Relaxed structures from a DFT study of Ni on Ga's site at the Ga core of the 90° Shockley partial in GaP (F-43m)

They can include metastable forms and reference structures, such as a clean host or a free molecule. Learned potentials proposed many of the starting structures, and made any amorphous part.

The defect in the dipole's cell (Ga287NiP288, net moment 1 μB), relaxed in r2SCAN:
576
Lattice="18.8726 -18.9398 0.0166 21.1277 18.9398 -0.0294 0 0 15.4207" pbc="T T T"
Ga 17.311 -12.218 0.009
P 10.56 -9.855 0.021
P 17.279 -9.852 0.007
Ga 19.511 -9.07 0.006
P 19.545 -6.705 0.007
P 26.16 -6.72 0.003
Ga 28.376 -5.963 0.023
Ga 8.273 -5.866 0.016
Ga 21.773 -5.917 0.004
P 21.894 -3.55 0.002
P 28.438 -3.594 0.018
P 34.835 -3.644 -0.008
P 8.192 -3.503 0.016
Ga 3.669 -2.753 0.009
Ga 24.123 -2.756 -0.005
Ga 17.482 -2.75 -0.002
P 3.363 -0.392 0.021
P 34.085 2.717 0.002
P 7.35 2.779 0.002
P 20.327 2.759 -0.003
P 13.807 2.886 0.001
Ga 15.995 3.607 0.007
Ga 22.569 3.561 -0.006
Ga 36.313 3.568 -0.015
P 22.681 5.922 -0.001
P 29.432 5.866 0.034
P 16.073 5.95 0.012
Ga 18.276 6.722 0.002
Ga 24.921 6.705 0.003
Ga 31.679 6.692 0
P 11.67 9.052 -0.005
P 18.297 9.076 0.005
P 24.957 9.072 -0.001
Ga 13.878 9.812 0.03
Ga 20.506 9.87 -0.004
Ga 27.194 9.869 0.01
P 20.468 12.232 -0.01
P 27.171 12.239 -0.006
Ga 16.05 12.946 -0.005
Ga 22.684 13.024 -0.013
P 22.577 15.386 -0.025
Ga 18.127 16.152 -0.023
Ga 7.636 0.409 0.071
Ga 29.415 3.477 0.089
P 13.853 12.16 0.071
Ga 30.659 -2.892 0.226
Ga 13.361 0.589 0.25
P 31.263 -0.598 0.75
Ga 11.15 0.586 1.342
P 33.331 -0.597 1.64
P 11.774 -3.421 1.788
P 10.557 2.84 1.841
P 16.332 -16.167 1.929
Ga 18.554 -15.369 1.931
P 18.435 -13.011 1.932
P 25.044 -12.98 1.915
Ga 13.917 -12.245 1.937
Ga 20.655 -12.226 1.93
P 13.91 -9.858 1.93
P 20.617 -9.864 1.931
P 27.221 -9.863 1.917
Ga 16.156 -9.062 1.936
Ga 22.832 -9.075 1.929
Ga 29.44 -9.139 1.932
P 29.432 -6.804 1.939
P 16.192 -6.689 1.938
P 22.858 -6.714 1.93
P 9.454 -6.628 1.938
Ga 18.441 -5.91 1.935
Ga 25.073 -5.939 1.928
Ga 11.712 -5.805 1.873
P 25.164 -3.575 1.924
P 4.828 -3.53 1.947
P 18.563 -3.544 1.937
Ga 33.752 -2.92 1.933
Ga 27.378 -2.823 1.939
Ga 14.121 -2.694 1.908
Ga 20.812 -2.749 1.926
P 27.701 -0.461 1.869
P 21.129 -0.394 1.904
Ga 23.396 0.405 1.857
Ga 37.772 0.414 1.88
P 4.076 2.762 1.919
P 17.04 2.76 1.931
P 23.693 2.758 1.912
Ga 32.842 3.438 1.931
Ga 25.973 3.523 1.92
Ga 6.244 3.615 1.892
Ga 19.252 3.556 1.93
Ga 12.719 3.672 1.907
P 32.796 5.841 1.919
P 19.36 5.918 1.929
P 26.054 5.897 1.925
P 12.767 6.001 1.93
Ga 8.373 6.736 1.872
Ga 14.98 6.719 1.938
Ga 21.578 6.716 1.928
P 21.614 9.08 1.926
P 28.336 9.068 1.937
Ga 17.189 9.847 1.934
Ga 23.84 9.874 1.925
P 17.152 12.202 1.932
P 23.813 12.24 1.918
Ga 19.349 13.005 1.919
Ga 26.042 13.046 1.922
P 19.239 15.366 1.904
Ga 21.433 16.172 1.899
P 21.132 18.536 1.882
Ga 9.441 -9.023 1.951
Ga 31.628 -6.056 2.041
Ga 7.06 -2.681 1.975
P 14.634 -0.381 1.979
Ga 4.454 0.407 1.972
Ga 16.827 0.396 1.956
Ga 28.31 6.676 1.965
P 14.987 9.062 1.953
P 6.726 -0.33 2.091
P 30.491 2.656 2.067
P 31.588 -3.716 2.174
Ga 29.856 0.367 2.377
P 11.332 -0.355 3.538
Ga 26.591 0.384 3.749
Ga 34.311 0.391 3.713
Ga 26.118 -9.113 3.848
P 12.814 -6.63 3.833
Ga 24.112 -2.768 3.849
Ga 10.76 -2.644 3.77
P 24.38 -0.409 3.824
P 36.612 -0.409 3.753
Ga 1.074 0.404 3.834
P 34.058 2.74 3.836
P 13.748 2.767 3.82
P 7.284 2.894 3.836
Ga 22.586 3.557 3.845
Ga 36.309 3.557 3.823
Ga 9.481 3.667 3.771
P 22.695 5.924 3.85
P 9.468 6.004 3.8
P 24.977 9.089 3.848
P 20.458 12.217 3.847
P 27.221 12.29 3.845
Ga 22.671 13.011 3.842
P 22.553 15.371 3.83
Ga 18.128 16.173 3.824
P 19.652 -16.175 3.862
Ga 21.858 -15.377 3.864
P 15.073 -13.018 3.861
P 21.749 -13.021 3.861
Ga 17.31 -12.225 3.86
Ga 23.953 -12.229 3.856
P 10.561 -9.865 3.872
P 17.28 -9.859 3.86
P 23.911 -9.877 3.858
Ga 19.512 -9.075 3.86
Ga 12.795 -9.021 3.853
P 26.117 -6.772 3.856
P 19.545 -6.71 3.86
Ga 28.336 -6.089 3.864
Ga 15.081 -5.87 3.868
Ga 21.772 -5.92 3.858
Ga 8.339 -5.77 3.869
P 28.328 -3.767 3.853
P 21.886 -3.556 3.854
P 34.843 -3.616 3.876
P 15.18 -3.501 3.877
P 8.36 -3.358 3.869
Ga 3.634 -2.766 3.86
Ga 17.469 -2.738 3.868
P 3.296 -0.407 3.85
P 17.825 -0.39 3.918
Ga 13.536 0.39 3.893
Ga 20.077 0.402 3.869
P 27.07 2.714 3.873
P 20.347 2.76 3.854
Ga 15.953 3.546 3.854
P 16.047 5.907 3.863
P 29.426 5.859 3.918
Ga 11.674 6.747 3.853
Ga 18.257 6.694 3.856
Ga 24.935 6.714 3.85
Ga 31.68 6.679 3.855
P 11.667 9.083 3.86
P 18.286 9.054 3.857
Ga 13.887 9.805 3.887
Ga 20.495 9.855 3.853
Ga 27.218 9.902 3.857
P 13.87 12.143 3.927
Ga 16.051 12.964 3.866
Ga 29.399 3.47 3.985
Ga 30.444 -2.921 4.103
Ga 7.727 0.586 4.074
P 29.874 -0.612 4.647
Ga 9.941 0.585 5.132
P 27.798 -0.605 5.515
P 33.426 -0.462 5.688
Ga 37.738 0.404 5.7
P 10.523 2.826 5.676
Ga 12.724 3.577 5.749
Ga 8.372 6.741 5.738
P 21.128 18.543 5.733
P 16.309 -16.174 5.785
Ga 18.537 -15.379 5.791
P 18.426 -13.017 5.792
P 25.043 -12.982 5.796
Ga 13.951 -12.207 5.79
Ga 20.648 -12.233 5.792
P 20.609 -9.87 5.791
P 27.221 -9.856 5.778
P 13.926 -9.833 5.782
Ga 16.17 -9.054 5.788
Ga 22.825 -9.084 5.788
Ga 29.436 -9.116 5.804
Ga 9.44 -9.03 5.798
P 29.431 -6.778 5.812
P 16.204 -6.689 5.787
P 22.846 -6.726 5.789
P 9.451 -6.637 5.794
Ga 25.062 -5.967 5.787
Ga 18.449 -5.91 5.789
Ga 11.708 -5.817 5.781
P 4.802 -3.557 5.779
P 25.131 -3.611 5.785
P 18.573 -3.549 5.789
P 11.762 -3.429 5.778
Ga 27.34 -2.914 5.764
Ga 20.82 -2.753 5.786
Ga 33.734 -2.829 5.789
Ga 7.021 -2.701 5.773
Ga 14.082 -2.677 5.825
P 6.478 -0.386 5.83
P 21.135 -0.399 5.801
Ga 4.295 0.397 5.805
Ga 16.679 0.404 5.84
Ga 23.37 0.415 5.774
P 4.068 2.765 5.778
P 17.024 2.757 5.787
P 23.675 2.767 5.783
Ga 19.248 3.545 5.779
Ga 25.94 3.55 5.776
Ga 32.925 3.545 5.803
Ga 6.245 3.611 5.782
P 12.754 5.934 5.765
P 19.356 5.91 5.783
P 26.042 5.916 5.786
P 32.846 5.912 5.78
Ga 14.963 6.694 5.791
Ga 21.577 6.706 5.777
Ga 28.295 6.699 5.82
P 14.98 9.044 5.811
P 21.611 9.07 5.778
P 28.33 9.08 5.792
Ga 17.186 9.829 5.785
Ga 23.837 9.86 5.776
P 17.156 12.183 5.783
P 23.803 12.224 5.768
Ga 19.347 13.008 5.772
Ga 26.03 13.025 5.765
P 19.235 15.372 5.757
Ga 21.431 16.178 5.757
Ga 31.637 -6.043 5.867
P 31.606 -3.7 5.95
P 14.39 -0.327 5.946
P 30.688 2.705 5.926
Ga 31.286 0.41 6.228
P 9.773 -0.387 7.306
Ga 10.403 -2.666 7.61
P 24.538 -0.408 7.637
Ga 26.844 0.388 7.586
Ga 34.539 0.375 7.571
Ga 9.494 3.641 7.61
P 19.654 -16.176 7.721
Ga 21.863 -15.381 7.724
P 15.076 -13.008 7.721
P 21.759 -13.019 7.721
Ga 17.31 -12.218 7.722
Ga 23.96 -12.205 7.722
P 10.56 -9.857 7.729
P 17.278 -9.852 7.72
P 23.928 -9.851 7.718
Ga 19.511 -9.07 7.719
Ga 26.143 -9.079 7.711
Ga 12.8 -9.039 7.715
P 12.834 -6.658 7.699
P 19.545 -6.705 7.72
P 26.161 -6.722 7.717
Ga 28.376 -5.964 7.734
Ga 8.265 -5.881 7.721
Ga 15.095 -5.89 7.718
Ga 21.774 -5.917 7.717
P 21.894 -3.551 7.716
P 28.439 -3.595 7.728
P 34.834 -3.644 7.703
P 8.178 -3.522 7.712
P 15.212 -3.529 7.722
Ga 3.659 -2.756 7.718
Ga 17.482 -2.751 7.721
Ga 24.124 -2.757 7.707
P 17.788 -0.4 7.744
P 36.745 -0.419 7.659
Ga 1.069 0.4 7.726
Ga 7.591 0.381 7.726
Ga 20.032 0.403 7.714
P 27.109 2.734 7.678
P 34.084 2.717 7.714
P 7.344 2.765 7.678
P 20.324 2.757 7.715
P 13.814 2.885 7.701
Ga 16.003 3.607 7.713
Ga 22.567 3.559 7.709
Ga 36.312 3.568 7.698
P 22.679 5.92 7.711
P 29.432 5.865 7.743
P 9.463 5.978 7.657
P 16.073 5.95 7.719
Ga 11.675 6.716 7.687
Ga 18.277 6.721 7.711
Ga 24.919 6.702 7.714
Ga 31.679 6.69 7.709
P 11.67 9.054 7.701
P 18.297 9.075 7.715
P 24.954 9.069 7.709
Ga 13.878 9.814 7.739
Ga 20.505 9.868 7.706
Ga 27.191 9.862 7.719
P 20.466 12.229 7.701
P 27.165 12.231 7.701
Ga 16.05 12.946 7.705
Ga 22.68 13.021 7.696
P 22.569 15.382 7.685
Ga 18.126 16.152 7.689
P 3.323 -0.398 7.778
Ga 29.415 3.476 7.799
P 13.852 12.162 7.78
Ga 30.659 -2.893 7.936
Ga 13.37 0.588 7.926
P 31.264 -0.599 8.459
Ga 11.121 0.607 8.906
P 33.33 -0.598 9.351
P 11.742 -3.392 9.523
P 10.564 2.85 9.509
P 16.331 -16.167 9.644
Ga 18.552 -15.369 9.648
P 18.434 -13.011 9.646
P 25.061 -13.01 9.636
Ga 20.654 -12.225 9.645
P 13.909 -9.859 9.646
P 20.617 -9.865 9.643
P 27.225 -9.873 9.633
Ga 16.156 -9.064 9.649
Ga 22.833 -9.075 9.645
Ga 29.442 -9.143 9.643
P 29.432 -6.807 9.649
P 22.859 -6.715 9.643
P 9.449 -6.635 9.645
Ga 18.441 -5.912 9.649
Ga 25.075 -5.941 9.641
Ga 11.701 -5.79 9.596
P 25.166 -3.577 9.635
P 4.825 -3.533 9.65
Ga 33.751 -2.921 9.644
Ga 20.813 -2.75 9.64
Ga 27.379 -2.824 9.649
Ga 14.093 -2.686 9.627
P 27.704 -0.462 9.579
P 21.131 -0.396 9.625
Ga 23.397 0.404 9.572
Ga 37.763 0.414 9.602
P 4.1 2.758 9.634
P 17.019 2.758 9.649
P 23.692 2.757 9.625
Ga 32.841 3.438 9.642
Ga 25.973 3.522 9.631
Ga 6.285 3.574 9.605
Ga 19.239 3.551 9.645
Ga 12.721 3.685 9.599
P 32.795 5.841 9.63
P 19.352 5.914 9.642
P 26.053 5.896 9.636
P 12.765 6.009 9.634
Ga 8.385 6.723 9.598
Ga 14.98 6.72 9.645
Ga 21.573 6.713 9.639
P 21.611 9.077 9.636
P 28.334 9.064 9.647
Ga 17.189 9.846 9.644
Ga 23.837 9.871 9.635
P 17.151 12.201 9.643
P 23.811 12.237 9.627
Ga 19.349 13.004 9.63
Ga 26.041 13.04 9.63
P 19.238 15.364 9.616
Ga 21.432 16.17 9.612
P 21.119 18.532 9.615
Ga 13.916 -12.246 9.65
Ga 9.441 -9.029 9.659
P 16.193 -6.691 9.655
P 18.565 -3.547 9.655
Ga 7.06 -2.703 9.675
P 14.521 -0.362 9.744
Ga 4.484 0.406 9.693
Ga 16.751 0.398 9.697
Ga 28.309 6.674 9.675
P 14.987 9.063 9.662
Ga 31.628 -6.057 9.752
P 6.797 -0.341 9.801
P 30.491 2.656 9.778
P 31.587 -3.717 9.884
Ga 29.858 0.367 10.087
P 10.957 -0.226 11.165
Ga 34.304 0.39 11.425
P 12.808 -6.62 11.547
Ga 10.659 -2.585 11.482
P 24.388 -0.41 11.533
P 36.602 -0.412 11.468
Ga 1.094 0.406 11.547
Ga 26.596 0.384 11.458
P 34.055 2.74 11.547
P 7.373 2.846 11.549
P 13.702 2.79 11.537
Ga 9.565 3.623 11.51
Ga 36.306 3.556 11.534
P 9.489 5.971 11.518
P 22.56 15.372 11.541
Ga 18.127 16.171 11.535
P 19.667 -16.174 11.572
Ga 21.876 -15.379 11.575
P 15.072 -13.02 11.572
P 21.756 -13.023 11.571
Ga 17.308 -12.226 11.571
Ga 23.964 -12.24 11.567
P 10.559 -9.863 11.583
P 17.28 -9.861 11.571
P 23.916 -9.885 11.568
Ga 19.511 -9.076 11.57
Ga 26.123 -9.118 11.562
Ga 12.791 -9.015 11.565
P 26.119 -6.776 11.568
P 19.548 -6.713 11.57
Ga 28.338 -6.091 11.575
Ga 15.077 -5.864 11.579
Ga 21.773 -5.919 11.568
Ga 8.328 -5.801 11.578
P 28.329 -3.77 11.564
P 21.89 -3.558 11.564
P 34.842 -3.618 11.588
P 15.165 -3.495 11.588
P 8.328 -3.402 11.575
Ga 3.646 -2.769 11.572
Ga 24.115 -2.769 11.559
Ga 17.457 -2.739 11.579
P 3.328 -0.409 11.566
P 17.795 -0.39 11.631
Ga 13.302 0.444 11.618
Ga 20.058 0.402 11.579
P 27.072 2.714 11.583
P 20.337 2.758 11.565
Ga 15.925 3.542 11.57
Ga 22.58 3.555 11.556
P 16.035 5.905 11.574
P 22.69 5.921 11.56
P 29.426 5.86 11.629
Ga 11.68 6.745 11.568
Ga 18.248 6.691 11.568
Ga 24.931 6.71 11.561
Ga 31.679 6.68 11.566
P 11.668 9.081 11.571
P 18.283 9.051 11.568
P 24.972 9.084 11.559
Ga 13.888 9.803 11.599
Ga 20.493 9.854 11.564
Ga 27.212 9.893 11.567
P 13.87 12.141 11.638
P 20.459 12.217 11.558
P 27.211 12.278 11.554
Ga 16.05 12.962 11.577
Ga 22.673 13.011 11.553
Ga 29.4 3.471 11.696
Ga 30.444 -2.922 11.814
Ga 7.926 0.556 11.764
P 29.876 -0.613 12.357
Ni 10.125 0.496 13.02
P 27.8 -0.606 13.225
P 33.422 -0.464 13.399
Ga 37.739 0.404 13.407
P 10.51 2.687 13.415
P 21.132 18.541 13.435
P 16.311 -16.174 13.492
Ga 18.541 -15.379 13.496
P 18.426 -13.018 13.5
P 25.062 -13.003 13.497
Ga 13.949 -12.208 13.499
Ga 20.648 -12.233 13.499
P 20.61 -9.871 13.499
P 27.227 -9.869 13.488
P 13.926 -9.834 13.488
Ga 16.169 -9.055 13.496
Ga 22.825 -9.083 13.492
Ga 29.439 -9.12 13.516
Ga 9.44 -9.029 13.512
P 29.431 -6.782 13.524
P 16.205 -6.69 13.492
P 22.847 -6.726 13.496
P 9.447 -6.636 13.508
Ga 25.063 -5.966 13.495
Ga 18.45 -5.912 13.496
Ga 11.693 -5.786 13.483
P 4.815 -3.55 13.494
P 18.574 -3.552 13.492
P 25.133 -3.611 13.495
P 11.724 -3.388 13.472
Ga 27.341 -2.915 13.474
Ga 20.82 -2.754 13.492
Ga 33.733 -2.83 13.5
Ga 7.044 -2.717 13.492
Ga 14.048 -2.66 13.526
P 6.629 -0.376 13.522
P 21.141 -0.401 13.496
Ga 4.394 0.406 13.481
Ga 16.617 0.407 13.533
Ga 23.373 0.415 13.478
P 4.102 2.766 13.48
P 17.005 2.756 13.496
P 23.676 2.767 13.49
Ga 19.235 3.543 13.488
Ga 32.923 3.546 13.514
Ga 6.293 3.582 13.496
Ga 12.672 3.562 13.486
Ga 25.941 3.55 13.485
P 12.742 5.924 13.485
P 19.351 5.909 13.493
P 26.042 5.916 13.496
P 32.844 5.913 13.491
Ga 8.39 6.723 13.452
Ga 14.953 6.685 13.507
Ga 21.574 6.705 13.488
Ga 28.295 6.7 13.531
P 14.977 9.038 13.523
P 21.611 9.071 13.489
P 28.329 9.081 13.503
Ga 17.183 9.826 13.496
Ga 23.838 9.862 13.487
P 17.155 12.181 13.493
P 23.808 12.228 13.48
Ga 19.347 13.007 13.483
Ga 26.037 13.028 13.479
P 19.237 15.372 13.467
Ga 21.435 16.176 13.466
Ga 31.637 -6.045 13.578
P 14.296 -0.303 13.63
P 30.687 2.705 13.637
P 31.605 -3.702 13.661
Ga 31.284 0.41 13.941
P 9.813 -0.314 15.108
Ga 10.408 -2.609 15.338
P 24.538 -0.408 15.344
Ga 26.844 0.388 15.295
Ga 34.539 0.375 15.279
Ga 9.525 3.608 15.322
P 19.659 -16.176 15.421
Ga 21.868 -15.382 15.423
P 15.076 -13.008 15.429
P 21.76 -13.019 15.423
Ga 23.96 -12.202 15.412
P 23.928 -9.849 15.418
Ga 26.143 -9.077 15.413
Ga 12.8 -9.036 15.416
P 12.834 -6.656 15.39
Ga 15.094 -5.887 15.418
P 15.21 -3.526 15.407
P 17.8 -0.399 15.408
P 36.745 -0.419 15.364
Ga 1.095 0.401 15.409
Ga 20.04 0.403 15.4
P 27.109 2.734 15.387
P 9.469 5.956 15.375
Ga 11.672 6.714 15.407
